{"compound": "rhombohedral YAgOSe", "space_group": "R-3m, #166", "method": "TASK", "effective mass of electrons [mₑ]": 0.49}
{"compound": "monoclinic AlGaGe2O7", "space_group": "Cc, #9", "method": "r2SCAN", "effective mass of electrons [mₑ]": 0.36}
{"compound": "BaSrLaTaO6", "space_group": "Cm", "method": "SCAN", "remark": "doubtful", "effective mass of electrons [mₑ]": 0.88}
{"compound": "Nb2O5", "space_group": "P21/m", "method": "r2SCAN+rVV10", "remark": "doubtful", "effective mass of electrons [mₑ]": 1.04, "experiment": "Nb2O5 (α): electron mass = 4 m_e (oxygen-deficient, n-type, Seebeck effect)"}
{"compound": "Cs2CdNiF6", "space_group": "Fm-3m", "method": "mBJ", "remark": "not the ground state", "effective mass of electrons [mₑ]": 1.63}
{"compound": "monoclinic Ag2CdSnTeS2Se", "space_group": "Cm, #8", "method": "TASK", "effective mass of electrons [mₑ]": 0.15}
{"compound": "monoclinic In7GaSe5S3", "space_group": "Pm, #6", "method": "r2SCAN+rVV10", "effective mass of electrons [mₑ]": 0.15}
{"compound": "K2TeI3Br", "space_group": "Fmm2", "method": "PBEsol", "effective mass of electrons [mₑ]": 0.43}